Computed values

r2SCAN+rVV10 predicts that a C atom (in C5H9O2; bonded to 2 C and O) of reacted acetylacetone (enol) (turned into C5H9O2 (with H from the slab, on Si)) on H-terminated Si(100)-(2×1) (one H per dimer atom) (at a coverage of 0.85/nm²) (remark: other products may be lower) has a shortest C–C bond length of 1.34 angstrom, a largest bonded C–C distance of 1.49 angstrom, an interatomic distance between bonded C and O atoms of 1.36 angstrom and a vertical position with respect to the top non-H surface atom prior to adsorption of 3.2 angstrom. r2SCAN+rVV10 gives a C atom (in C7H9Ru; bonded to 3 C and Ru) of the adsorbed product of the step O-H* + Ru(EtCp)2 → O-Ru(EtCp)* + EtCpH on hydroxylated α-Al2O3(0001), with 15.3 bridging OH per nm² (coverage 0.73 per nm²) (remark: the product may have lower forms) a shortest C–C bond length of 1.44 angstrom, a largest bonded C–C distance of 1.50 angstrom, an interatomic distance between bonded C and Ru atoms of 2.10 angstrom and a vertical position with respect to the top non-H surface atom prior to adsorption of 3.4 angstrom. r2SCAN+rVV10 gives a C atom (bonded to 3 C) of gaseous isobutene (isolated molecule) a shortest C–C bond length of 1.33 angstrom and a largest bonded C–C distance of 1.50 angstrom. r2SCAN+rVV10 gives a C atom (bonded to 2 C and N) of intact adsorbed aniline on hydroxylated monoclinic HfO₂(1̄11) surface (2.3 terminal OH/nm², 2.3 bridging OH/nm²) (at a coverage of 0.76/nm²) a shortest C–C bond length of 1.39 angstrom, a largest bonded C–C distance of 1.40 angstrom, an interatomic distance between bonded C and N atoms of 1.42 angstrom and a vertical position with respect to the top non-H surface atom prior to adsorption of 1.3 angstrom.